{"compound": "CaBe2As2", "space_group": "P-3m1", "method": "diffusion Monte Carlo on cohesion (with LDA's fixed nodes, against r²SCAN)", "correction by diffusion Monte Carlo to the cohesive energy [eV per atom]": -0.25}
{"compound": "MnFe2O4", "space_group": "P-3m1", "experimental value": "MnFe2O4 (cubic, Fd-3m): formation enthalpy = -1226 kJ/mol (298 K)", "method": "r²SCAN+U+rVV10", "energy of formation [eV per atom]": -1.73}